r2SCAN meta-GGA run on MnCo2B [Pna21] finished: crystallographic density Dx = 7.73 g/cm³, cohesive energy per atom = 4.87 eV/atom, total DOS at the Fermi energy = 0.394 per eV per atom
r2SCAN+U run on orthorhombic perovskite iron(II) titanate finished: crystallographic density Dx = 4.97 g/cm³, formation energy with respect to competing phases = 63 meV per atom; vs experiment: FeTiO3 (R-3): density = 4.72 g/cm³
r2SCAN meta-GGA run on zirconium ruthenium tin telluride (Zr3Ru4SnTe2) [#156] finished: total magnetic moment per atom = 0.00 μB per atom
PBEsol+DMFT at 600 K with a fixed double counting run on CaLaNi8C2 [P6/mmm] finished: minimum of the magnetic-ion character at the VBM and at the CBM (DMFT, 0 if gapless or if the gap is set by a wide band) = 0.0 %
DFT (PBE) run on RbGd2F7 [C2/m] finished: calculated lowest direct bandgap = 4.61 eV
HSE06 hybrid DFT run on cesium thallium gallium hydride (Cs2TlGaH4) [#38] finished: calculated lowest direct bandgap = 1.12 eV
r2SCAN meta-GGA run on silver fluoride (Ag3F8) [#2] finished: crystallographic density Dx = 5.08 g/cm³, formation energy with respect to competing phases = 11 meV per atom, cohesive energy per atom = 2.63 eV/atom
DFT (PBE) run on Sc3NiSi3 [C2/m] finished: total magnetic moment per atom = 0.00 μB per atom
r2SCAN meta-GGA run on Ga2Cs2GeAs4 [#72] finished: formation energy per atom = -0.51 eV/atom
HSE06 hybrid DFT run on BiIrSe [P213] finished: calculated band gap = 1.21 eV
DFT (PBE) run on Ta-W-Al compound Ta6W4Al5 [#65] finished: total magnetic moment per atom = 0.00 μB per atom
r2SCAN meta-GGA run on niobium iridium gallium arsenide (Nb5Ir5Ga3As2) [#119] finished: formation energy per atom = -0.66 eV/atom
r2SCAN+rVV10 run on CdP8Te [#3] finished: modulus of rigidity (G) = 16 GPa, tensile modulus = 41 GPa
derived from the RPA on formation and cohesion (on PBEsol's orbitals) run on Li5NaB2N4 [#65] finished: random-phase approximation (RPA) formation energy E_f normalized per N atom = -2.51 eV
r2SCAN meta-GGA run on Na4Hg3Ge [R-3m] finished: crystallographic density Dx = 7.11 g/cm³, cohesive energy per atom = 1.40 eV/atom, total DOS at the Fermi energy = 0.28 per eV per atom
r2SCAN meta-GGA run on potassium bismuth fluoride (KBiF4) [#123] finished: atomic volume = 16.4 Å³/atom